Calculated properties

Task: estimate the HSE06-D3//r2SCAN+rVV10 result for N2O adsorbed on bare Ge(100), with buckled dimers (p(2×2)) (coverage 0.78 per nm², reacted: split into N2 (unbound) and O (on Ge), 1 N-O bond opened) (remark: the same calculation in r2SCAN+rVV10 missed its lab check; other products may be lower).
Answer: reactive adsorption energy from the gas (negative if exothermic) -3.06 eV

Task: estimate the r2SCAN on r2SCAN+rVV10 geometries result for a surface Hf atom (bonded to 6 O, and to O of the adsorbate; 1.3 Å below the adsorbate-free surface's top heavy atom; one of 2 alike) beside reacted HCOOH (split into CHO2 (on Hf) and H (on O)) on bare (-111) surface of monoclinic HfO2 (coverage 0.76 per nm²) (remark: other products may be lower).
Answer: Bader charge of Hf (ground state) 2.66 e, Bader charge of Hf (with the core hole, counting its charge) 2.80 e and range of the initial-state Hf 4f7/2 shifts over the like atoms (highest less lowest) 0.13 eV

Q: What does PBEsol give for Sr-doped m-HfO2 (P21/c), 3.12 cat% Sr, with 1.56% compensating O vacancies (clamped to the polar phase's (111) plane at -2% biaxial strain, in its own lowest orientation, one quasi-random Hf31SrO63 cell) (remark: not checked against measurements; the monoclinic phase is strongly distorted)?
A: The mean static permittivity (at fixed strain) is 22.3, the static permittivity normal to the film (at fixed strain, with its long axis at about 55° to the film's normal, its twofold axis at about 55° to the film's normal and the normal within its acute angle) is 22.0, the mean optical permittivity is 4.90, the lowest principal static permittivity (at fixed strain) is 16.2, the middle principal static permittivity (at fixed strain) is 22.1 and the highest principal static permittivity (at fixed strain) is 28.6.

Q: What does r2SCAN+rVV10 give for the reaction CH3S* + H* → MeSH at a full inhibitor layer of methanethiol (bound by MeSH + OH* → CH3S* + H2O; 4.5 per nm²) on amorphous Al2O3 with 7.2 OH per nm² (1.11 nm² cell) (remark: this method missed its lab check on layers' densities and losses; an unconfirmed saddle; one patch of a glass that a learned potential made; the slab has a lower form)?
A: The activation barrier is 0.96 eV.